Calculated properties

compound & symmetry & case & method & remark & result \\
\hline
decomposition of surface-bound RuO$_3$ to RuO$_2$* and O* on Ru/Si-terminated CsCl-type RuSi (110) & - & - & harmonic transition-state theory on optB88-vdW//rev-vdW-DF2 & the same calculation in rev-vdW-DF2 missed its lab check on barriers; the surface itself rearranges; only an estimate, as no saddle converged; a reactant or product has no intact minimum & log10 of the reverse rate constant in s⁻¹ at 300 °C, per site at unit coverages 1.5 \\
wurtzite-structure AlN containing 16.7 at.% magnesium and 16.7 at.% hafnium relative to total cations & - & (0001) film, -3% epitaxial strain, one Al$_{32}$Mg$_8$Hf$_8$N$_{48}$ SQS supercell & r2SCAN+rVV10 & - & effective CN of N 3.8; mean bond length around N 1.917 Å \\
the reaction Mo(NH)Br* → MoBr* + NH* on Mo/N-terminated β-Mo2N(001) & - & - & r2SCAN+rVV10//rev-vdW-DF2 & this method puts whole depositions too far uphill & ΔE$_{rxn}$ (species adsorbed separately) 0.66 eV \\
non-crystalline In-Zn oxide of metal composition In:Zn = 5:1 & - & O atom (bonded to 3 In; 2.91 Å from the defect) at an O vacancy (charge +2; the missing O was bonded to 4 In; nearest metals In at 2.3 Å, In at 2.5 Å, In at 2.6 Å, In at 2.7 Å and Zn at 3.2 Å) & LAK on r2SCAN geometries & such values missed their lab check; a learned potential made the glass & ¹⁷O quadrupolar coupling constant C_Q 4.29 MHz \\
gas-phase ligand-exchange reaction WF$_6$ + AlH$_3$ → WHF$_5$ + AlH$_2$F & - & - & CCSD(T)//ωB97X-D3(BJ) & not checked against measurements; its basis overbinds saddles with such heavy atoms, so the barrier is probably too low & TS enthalpy at 298 K relative to separated reactants (singlet pathway, step 1 of 2) 0.4 kJ mol⁻¹ \\
w-AlN & - & Hg dopant on an Al site (HgAl), spin magnetic moments of 1 and 0 μB in charge states 0 and -1, respectively & HSE06 & such energies were too low in their lab check & vertical emission energy for recombination of a conduction band electron with the defect in charge state 0 3.78 eV; vertical optical ionization energy, electron to the conduction band, initial charge state -1 4.93 eV; vertical emission energy for radiative hole capture at charge state -1 0.67 eV; vertical excitation energy from the VBM to the defect level, initial charge state 0 1.81 eV \\
gaseous HfI(NMe2)3⁻ & - & doublet, anion of: tris(dimethylamido)iodohafnium & ωB97X-D3(BJ) & the ion is at best metastable & min. Hirshfeld spin pop., single NMe2 ligand 0.05; maximum Hirshfeld spin population on a single dimethylamido ligand 0.07 \\
the reaction SiOH* → OH* + Si* on W(110) & - & - & harmonic transition-state theory on optB88-vdW//rev-vdW-DF2 & the same calculation in rev-vdW-DF2 missed its lab check on barriers & log10 of the forward rate coefficient in s⁻¹ at 200 °C 4.0; log10 of the forward rate coefficient in s⁻¹ at 300 °C 5.4; log10 of the forward rate coefficient in s⁻¹ at 400 °C 6.4; log10 of the reverse rate constant in s⁻¹ at 300 °C, per site at unit coverages 5.0 \\
polar orthorhombic (Pca21) Hf0.5Zr0.5O2 with Y on 6.25% of the cation sites, compensating vacancies on 1.56% of the O sites and uncompensated vacancies on 3.12% of the O sites & - & stress-free, one quasi-random Hf15Zr15Y2O61 cell, uniform polarization reversal with the polar and spacer layers swapping roles & HSE06 on r2SCAN+rVV10 geometries & an electronic state is unsure & calculated electronic band gap (at the transition state) 1.83 eV \\
monoclinic ZrO2 & P21/c & In on Zr's site, charge -1, no free-carrier scattering, 1e20 defects/cm³ & HSE06 (partly with r2SCAN force constants) + T-matrix and Boltzmann transport & the same calculation in r2SCAN missed its lab check on dopants that give free carriers; the defect's scattering is probably a little low; the host's anharmonic force constants fit less well than usual & mean phonon relaxation rate due to defect scattering at 1.5 THz 0.80 ns⁻¹; mean phonon relaxation rate due to defect scattering at 2 THz 2.7 ns⁻¹; mean phonon relaxation rate due to defect scattering at 3 THz 23 ns⁻¹; mean phonon relaxation rate due to defect scattering at 4 THz 53 ns⁻¹; mean phonon relaxation rate due to defect scattering at 6 THz 47 ns⁻¹; mean phonon relaxation rate due to defect scattering at 8 THz 62 ns⁻¹ \\
gas-phase reaction ZnCl(NiPr2) → ZnCl(NHiPr) + propene & - & - & transition-state theory on r2SCAN-D4//PBE0-D3(BJ) & not checked against measurements & log10 of the first-order rate coefficient at the high-pressure limit, in s⁻¹, at 200 °C -15.1; log10 of the first-order rate coefficient at the high-pressure limit, in s⁻¹, at 300 °C -10.2; log10 of the first-order rate coefficient at the high-pressure limit, in s⁻¹, at 400 °C -6.7 \\
bare a-Al$_2$O$_3$ & - & Cl atom (bonded to Al of the surface) of reacted TiCl4 (split into Cl3Ti (on Al and O) and Cl (on Al)), 0.90 nm⁻² coverage & PBEsol ΔSCF on r2SCAN+rVV10 geometries & not checked against measurements; one small patch, and a learned potential made the glass; other products may be lower & Cl 2p3/2 binding energy shift relative to Cl bonded to Ti in gas-phase TiCl$_4$ -1.75 eV \\
an intermediate of the gas-phase silylation WH2Cp2 + SiH4 → WH2(SiH3)Cp + CpH & - & singlet, whose only reacting bonds are the old W-C and the new W-Si & r2SCAN-D4//ωB97X-D3(BJ) & not checked against measurements; strong spin-orbit coupling is left out & H − H(separated reactants) at 298 K 77.5 kJ mol⁻¹ \\
beta-Ga2O3 & C2/m & Na on Ga's site, charge -1, spin 1/2, on the Ga site with 6 O at a mean 2.00 Å, about C1 symmetry, nucleus: Ga with 4 O at 1.83 to 1.85 Å, 3.16 Å from the atom with the most spin & HSE06 & the isotropic part lacks core polarization & A$_{iso}$(⁶⁹Ga) -6.71 MHz; ⁶⁹Ga anisotropic hyperfine parameter b (A∥ = a + 2b) 0.39 MHz \\
IrPdB & Fdd2 & r2SCAN structure, axes c < a < b & HSE06 + Boltzmann transport with a constant mean free path & not checked against measurements & Δρ$_⊥$/ρ$_0$ (orbital, averaged over three axes, Bλ = 100 T·nm) 1.6 %; Δρ$_⊥$/ρ$_0$ (orbital, averaged over three axes, Bλ = 1000 T·nm) 56 %; orbital magnetoresistance with field parallel to current (average of three axes, B times mean free path = 100 T nm) 0.83 %; orbital magnetoresistance with field parallel to current (average of three axes, B times mean free path = 1000 T nm) 20 % \\
[Sr(OH)$_2$(H$_2$O)$_6$] in water & - & distorted square antiprismatic, singlet & B3LYP-D4/C-PCM with no outer waters & - & highest normal-mode frequency (harmonic) 3848 1/cm \\
amorphous Al$_2$O$_3$ with one added Rh atom & - & q = +1, mean over supercells & r²SCAN & a learned potential made the glass & Bader charge of Rh at the start of migration 0.40 e; total magnetisation at the starting point of the migration path 0.5 μ_B; distance from Rh to its nearest atom at the start of migration 2.08 Å; deformation energy of the glass, initial site of the hop 1.64 eV \\
the reaction Ni(Cp)* + O* → Ni* + cyclo[CH(O)CHCHCHCH]* on Ni(111) & - & - & r2SCAN+rVV10//rev-vdW-DF2 & the same calculation in rev-vdW-DF2 missed its lab check; the path may rise further; only an estimate, as no saddle converged & E$_a$ relative to separately adsorbed reactants 1.46 eV \\
β-Si$_3$N$_4$ & - & Se dopant on a N site (SeN), N 2c site on the threefold axis, charge state +1, free-carrier scattering neglected, defect concentration 1 × 10²⁰ cm⁻³, 300 K, RTA & PBEsol (partly with r2SCAN force constants) + T-matrix and Boltzmann transport & the same calculation in r2SCAN missed its lab check on dopants that give free carriers; the defect's scattering is probably a little low; this method makes the pure crystal's conductivity far too high & frequency at which the cumulative κ$_L$ reaches 50% of its total 4.7 THz; cutoff phonon mean free path for 50% accumulation of κ$_{lat}$ 86 nm \\
the gas-phase ion-pair formation e⁻ + H2NO → NH2⁺ + O⁻ + e⁻ & - & - & B2GP-PLYP-D3(BJ)//ωB97X-D3(BJ) & not checked against measurements & thermodynamic energy threshold E$_{thr}$ at 0 K 13.41 eV \\
wurtzite-type GaN with boron substituted on 16.7% of the cation sites & - & (0001) film, +1% epitaxial strain, one Ga$_{40}$B$_8$N$_{48}$ SQS supercell & r2SCAN+rVV10 & not checked against measurements; linear only in small fields; linear only in small strains; functionals disagree widely & thickness-mode electromechanical coupling coefficient kt² 3.3 % \\
MeSO3H adsorbed on bare monoclinic WO3(001) & - & molecular adsorption, coverage 0.92 nm⁻² & r2SCAN+rVV10 & - & shortest O-W bond length between adsorbate and surface 2.25 Å; closest H···O hydrogen-bonding contact from adsorbate O-H to the acceptor O 1.55 Å; largest change in S–O bond distance upon adsorption -0.058 Å; largest change in O–H bond distance upon adsorption 0.047 Å; largest change in S–C bond distance upon adsorption -0.010 Å \\
TaN & P$\bar{6}$m2, #187 & WC structure, uniaxial tensile stress along [2$\bar{1}$$\bar{1}$0] superimposed on a constant 2 GPa hydrostatic tension, stress and strain measured from the hydrostatically prestressed state & PBEsol & - & σ$_{true}$ (tension, ε = 1%) 5.57 GPa; σ$_{true}$ (tension, ε = 2.5%) 13.5 GPa; σ$_{true}$ (tension, ε = 5%) 25.3 GPa; σ$_{true}$ (tension, ε = 7.5%) 35.3 GPa; σ$_{true}$ (tension, ε = 10%) 43.5 GPa; σ$_{true}$ (tension, ε = 12.5%) 50.2 GPa \\
substrate-free HfO$_2$ film 8 cation layers thick, cut parallel to the (100) plane of the tetragonal P42/nmc crystal & - & Miller indices referred to a 3.6 × 3.6 × 5.2 Å cell, 5 H$_2$O adsorbed per 37 Å² surface cell on each side & r2SCAN+rVV10 & not checked against measurements; it may have no barrier to the lower form; some molecules are loosely bound and turn easily; sensitive to the arrangement of H; only metastable; the k-mesh can miss a band edge & depth of the bulk conduction band minimum below the mean vacuum level of the two faces 1.02 eV \\